rev-vdW-DF2 predicts that Co(CO)3(NO)* → Co(CO)3* + NO* on CoSi2(111) with Si termination and a CH3 precoverage of 5.4 per nm² (A = 1.12 nm²) (remark: this method missed its lab check on clean surfaces' barriers; the surface itself rearranges; any barrier to entering the layer is left out) has a transition-state energy relative to the gas-phase reactant of -0.62 eV.
rev-vdW-DF2 gives H abstraction from N2H4* forming NH2NH* and H* on Ir(111) functionalized with 1.9 acac per nm² (1.61 nm² cell, acac: acetylacetonate) (remark: this method missed its lab check on clean surfaces' barriers; any barrier to entering the layer is left out) a transition-state energy relative to the gas-phase reactant of -0.92 eV.
RPBE//rev-vdW-DF2 predicts that the surface reaction SiH4_ad → SiH3_ad + H_ad on Si-terminated Mo3Si(110) in the presence of 17.7 coadsorbed F per nm² (A = 1.35 nm²) (remark: the barrier may be too high, as the path starts above the reactants' lowest state; the surface itself rearranges; the layer rearranges into a higher form than its reference, and a lower one may exist) has a transition-state energy relative to the gas-phase reactant of 3.08 eV.
rev-vdW-DF2 gives the reaction Al(CH3CH(CH2)CH3)3* → Al(CH3CH(CH2)CH3)2* + CH3CH(CH2)CH3* on Al/Sc-terminated Al3Sc(111) precovered with 2.5 (Cp) per nm² (A = 2.03 nm²) (remark: this method missed its lab check on clean surfaces' barriers; the surface itself rearranges; any barrier to entering the layer is left out) a transition-state energy relative to the gas-phase reactant of -0.21 eV.
RPBE//rev-vdW-DF2 gives the reaction Ru(Me-amd)2(CO)2* → Ru(Me-amd)2(CO)* + CO* on Ru(10-15) precovered with 11.8 H per nm² (1.69 nm² cell, Me-amd: N,N'-dimethylacetamidinate) (remark: any barrier to entering the layer is left out; DFT didn't follow the whole path) a transition-state energy relative to the gas-phase reactant of 0.48 eV.
RPBE//rev-vdW-DF2 gives the reaction TiCpCl3* → Ti(cyclo[CCHCHCHCH])Cl3* + H* on Al-terminated γ-TiAl(110) precovered with 3.7 CH3CH(CH2)CH3 per nm² (A = 1.37 nm²) (remark: the surface itself rearranges; may include the slab's own magnetism; the layer rearranges into a higher form than its reference, and a lower one may exist; may include a further rebuilding of the surface) a transition-state energy relative to the gas-phase reactant of 4.19 eV.
optB88-vdW//rev-vdW-DF2 predicts that the reaction Zn(Me-amd)(C2H5)* → Zn(Me-amd)* + C2H5* on Co(0001) (Me-amd: N,N'-dimethylacetamidinate) (remark: the same calculation in rev-vdW-DF2 missed its lab check; an earlier saddle may be higher; a reactant or product has no intact minimum) has a transition-state energy relative to the gas-phase reactant of -1.35 eV.
RPBE//rev-vdW-DF2 predicts that the reaction Rh(C2H4)2(Cp)* → Rh(C2H4)2* + (Cp)* on Rh(111) precovered with 5.1 H per nm² (A = 1.57 nm²) (remark: the path may rise further; any barrier to entering the layer is left out; only an estimate, as no saddle converged) has a transition-state energy relative to the gas-phase reactant of 1.37 eV.
optB88-vdW//rev-vdW-DF2 predicts that the reaction SiH3N(CH3)2* → N(CH3)2* + SiH3* on Si-terminated TaSi2(10-12) precovered with 7.9 CH3 per nm² (1.53 nm² cell) (remark: the same calculation in rev-vdW-DF2 missed its lab check on clean surfaces' barriers; the layer has a lower arrangement that the search missed; the saddle has no imaginary mode on a rigid slab; the surface itself rearranges; the layer rearranges into a higher form than its reference, and a lower one may exist) has a transition-state energy relative to the gas-phase reactant of 0.97 eV.
RPBE//rev-vdW-DF2 predicts that the reaction SiH3Cl* → SiH3* + Cl* on Si-terminated NiSi2(111) precovered with 7.8 CO per nm² (1.15 nm² cell) (remark: the layer has a lower arrangement that the search missed; the surface itself rearranges; counts from the reactant's rearranged layer; the top may be too high, as its layer is in a higher form than the reactant's; the layer is metastable) has a transition-state energy relative to the gas-phase reactant of 1.47 eV.
optB88-vdW//rev-vdW-DF2 gives N2H4* dissociation to NH2NH* + H* on Cl/Mo(110) with 5.3 Cl atoms/nm² (A = 1.12 nm²) (remark: the same calculation in rev-vdW-DF2 missed its lab check on clean surfaces' barriers; the layer rearranges into a higher form than its reference, and a lower one may exist; any barrier to entering the layer is left out) a transition-state energy relative to the gas-phase reactant of -0.74 eV.
optB88-vdW//rev-vdW-DF2 gives RuF5* → RuF4* + F* over Al-terminated RuAl(100) in the presence of 5.6 CH3 per nm² (A = 1.07 nm²) (remark: the same calculation in rev-vdW-DF2 missed its lab check on clean surfaces' barriers; the layer rearranges into a higher form than its reference, and a lower one may exist; any barrier to entering the layer is left out) a transition-state energy relative to the gas-phase reactant of -7.09 eV.
optB88-vdW//rev-vdW-DF2 predicts that TiF4* → TiF3* + F* over Al-terminated Al3Ti(110) in the presence of 5.7 C2H5 per nm² (A = 1.4 nm²) (remark: the same calculation in rev-vdW-DF2 missed its lab check on clean surfaces' barriers; the barrier may be too high, as the path starts above the reactants' lowest state; the saddle has no imaginary mode on a rigid slab; the layer rearranges into a higher form than its reference, and a lower one may exist; any barrier to entering the layer is left out) has a transition-state energy relative to the gas-phase reactant of -0.05 eV.
rev-vdW-DF2 predicts that the reaction Si3H8* → SiH3SiH2SiH2* + H* on Si-terminated MnP-type RhSi(011) (axes b < a < c) precovered with 4.4 PF3 per nm² (A = 1.58 nm²) (remark: this method missed its lab check on clean surfaces' barriers; the saddle has no imaginary mode on a rigid slab; any barrier to entering the layer is left out) has a transition-state energy relative to the gas-phase reactant of -0.35 eV.
r²SCAN+rVV10//rev-vdW-DF2 predicts that SiCl4* → SiCl3* + Cl* on Br-precovered, Si-terminated tetragonal MoSi2(112) (6.5 Br/nm²) (A = 1.24 nm²) (remark: the same calculation in rev-vdW-DF2 missed its lab check on clean surfaces' barriers; the layer has a lower arrangement that the search missed; the surface itself rearranges; the layer rearranges into a higher form than its reference, and a lower one may exist) has a transition-state energy relative to the gas-phase reactant of 1.63 eV.
RPBE//rev-vdW-DF2 gives Al(C2H5)3* ⟶ Al(C2H5)2* + C2H5* on Al/Ni-terminated NiAl(110) with an acetylacetonate areal density of 2.4 per nm² (1.64 nm² cell, acac: acetylacetonate) a transition-state energy relative to the gas-phase reactant of 2.73 eV.